| crystal | symmetry | system | functional | remark | surface energy per unit area [J/m2] |
|---|---|---|---|---|---|
| AgPdSr2 (0 1 0) surface | P21/m, monoclinic | film thickness 6.9 Å | HISS | doubtful: it includes the strain energy of another functional's geometry | 0.61 |
| double perovskite NiMnIn2O6 (0 1 0) surface | - | film thickness 8.0 Å | r2SCAN | - | 1.55 |
| AlWO4 (0 1 0) surface | P21/c, monoclinic | film thickness 6.8 Å | PBEsol | - | 1.15 |
| strontium peroxide (1 0 0) surface | Cmcm, orthorhombic | film thickness 12.9 Å | r2SCAN+D3(BJ) | - | 0.54 |